| Formula | Space group | Case | Functional | Remark | Result |
|---|---|---|---|---|---|
| Y5Ge3 | No. 193 | (10-10) facet, Y-terminated, with Y and Ge beneath | r2SCAN | - | electron work function 2.93 eV |
| wurtzite GaN | P63mc | S on N's site next to interstitial N | HSE06 | S_N–N_i(+4) has rearranged away from the named sites; S_N–N_i(+4) may not be converged | association energy (energy cost of separating the pair) for Fermi energy at the valence band edge -2.13 eV |
| rock-salt magnesium oxide | - | interstitial Ni (Ni_i) diffusion, q = 0 | r2SCAN | - | migration barrier for 3D percolation 0.57 eV |
| r-boron monosulfide | - | substitutional Cl on the S site, in the growth regime where the defect forms most readily | r2SCAN+rVV10 with HSE06 band edges | - | formation energy in the +1 charge state with the Fermi level at the valence band maximum 1.66 eV; formation energy in the 0 charge state with the Fermi level at the valence band maximum 3.22 eV; formation energy in the -1 charge state with the Fermi level at the valence band maximum 6.08 eV |
| NiLaSb | No. 216 | (111) facet, Sb-terminated, with Ni beneath and, on the other side, La-terminated, with Ni beneath | r2SCAN | - | mean surface excess energy per unit area 1.47 J/m²; mean direction-averaged surface stress (tensile positive) 1.5 N/m |
| Nd(IO3)3 | P21/c | Hf on Nd's site | HSE06 | 4f levels left out | (+1/-1) level relative to the valence band maximum 3.09 eV; (+1/-1) level's depth below the conduction band minimum 1.81 eV |
| wurtzite AlAs | P63mc | Al vacancy, in the growth that favours it most | r2SCAN with HSE06 band edges | further charges may be stable | formation energy in the -3 charge state with the Fermi level at the valence band maximum 6.37 eV |
| β-silicon nitride | - | substitutional Br on the N site, Wyckoff 2c, x = 1/3, y = 2/3, z = 0.25, under growth conditions that most favour this defect | r2SCAN with HSE06 band edges | further charges may be stable | formation energy ΔE_f with the Fermi level at the center of the bandgap 6.44 eV |